{"compound": "•N≡Ga3 dangling bond with an added F, near the interface of Si3N4 on polar-face GaN", "system": "1.0 Å into the GaN from its (000-1) nitrogen-face interface with Si3N4 (interface 2)", "method": "HSE06 hybrid DFT", "remark": "one site in one model; the site was built around H, so may be tight; a lower structure may be missing; a nearby site is lower; a lower state of another sort isn't counted; not checked against measurements", "F binding energy (positive if bound) relative to interstitial F 4.9 Å into GaN, Fermi level at the GaN VBM [eV]": 1.83}